Computed values

* monoclinic ZnMnSr₂O₂S₂ (Cm), neutral Zn vacancy (V_Zn), 32-site supercell: DFT-r2SCAN total spin moment m_s of the cell 0.000 μB, largest single-site spin moment (m_max) 3.853 μB
* orthorhombic SiO₂ (Ibam), Cd-on-Si substitution (Cd_Si) (site 2 of 2), x_Cd = 16.7%: TASK total spin moment m_s of the cell 2 μB, largest single-site spin moment (m_max) 0.603 μB
* FeSi-type RuSi (P213), Ti substituting for Ru, 1 in 16: DFT-HSE06 (remark: doubtful) total spin moment m_s of the cell 0.250 μB, largest single-site spin moment (m_max) 0.480 μB
* orthorhombic Al₅GaPAs₅ (Pmm2), neutral Al-on-As antisite defect (Al_As) (site 5 of 5), 24-site supercell: DFT-r2SCAN (remark: doubtful: the moment doesn't fit the electron count, so bands are partly filled on this k-mesh) total spin moment m_s of the cell 1 μB, largest single-site spin moment (m_max) 0.197 μB
* triclinic H₈CdCuO₄Cl₄ (P1̄), neutral native Cd interstitial (Cdᵢ), 36-site supercell: vdW-DF-cx total spin moment m_s of the cell 0.000 μB, largest single-site spin moment (m_max) 0.000 μB
* SnGe5Si8 (Cm), neutral Ge vacancy (next to 1 Ge, 1 Si and 2 Sn), 42-atom cell: r2SCAN+rVV10 (remark: doubtful: the moment doesn't fit the electron count, so bands are partly filled on this k-mesh) total spin moment m_s of the cell 1.167 μB, largest single-site spin moment (m_max) 0.196 μB
* 8H-SiC, Se-on-C substitution (Se_C) (site 4 of 4), x_Se = 12.5%: DFT-PBEsol (remark: doubtful) total spin moment m_s of the cell 0.162 μB, largest single-site spin moment (m_max) 0.065 μB
* CsAuI4O12 (C2), N substituting for O (site 3 of 6), 8.33% N: r2SCAN+D3(BJ) (remark: doubtful: it relaxed to a cell whose proportions differ from the given one's by over 8%) total spin moment m_s of the cell 1 μB, largest single-site spin moment (m_max) 0.717 μB
* TiTaO4 (P21/c), neutral Ta-on-Ti antisite, 36-atom cell: HISS total spin moment m_s of the cell 6.996 μB
* monoclinic nickel tungsten oxide NiWO₄ (P2/c), As-on-W substitution (As_W), x_As = 25%: DFT-r2SCAN (remark: not the ground state) total spin moment m_s of the cell 7.019 μB, largest single-site spin moment (m_max) 1.641 μB
* cubic pyrochlore Nb₂Ca₂O₇, Ag-on-Ca substitution (Ag_Ca), 1 of 8 replaced: r2SCAN+D3(BJ)-ATM total spin moment m_s of the cell 1 μB, largest single-site spin moment (m_max) 0.400 μB
* monoclinic scandium indium gallium oxide ScInGa₂O₆ (Cm), neutral Ga vacancy (V_Ga) (4-fold site), 30-site supercell: DFT-r2SCAN total spin moment m_s of the cell 3 μB, largest single-site spin moment (m_max) 0.821 μB